Computed values

Crystal, Space group, Case, Theory, Remark, Maximum zone-center phonon frequency (no LO-TO splitting) [cm-1]
In2GaAlP4, "Pm, No. 6", -, PET-OMAD-S (machine-learned potential), without LO-TO splitting, 409
CaLaAgGa, "F-43m, No. 216", -, HSE06, without LO-TO splitting, 170
Ca2CuNi2, "Immm, No. 71", -, PBEsol, without LO-TO splitting, 235
MgHgSe2, P-4m2, +2.4% biaxial strain in the (001) plane, HSE06, without LO-TO splitting, 271
Sr5CaMg2Ag4, "I4/mmm, No. 139", at the lattice parameters of BaSr5Mg2Ag4, SevenNet-l3i5 (machine-learned potential), without LO-TO splitting, 140
MoRuHg, I4mm, -, PET-OMAD-S (machine-learned potential), without LO-TO splitting, 228
In5GaSe3S3, P3m1, +0.75% biaxial strain in the (0001) plane, PET-OMAD-S+D3(BJ) (machine-learned potential), without LO-TO splitting, 285
TaMo7, "P4/mmm, No. 123", -, r2SCAN, without LO-TO splitting, 265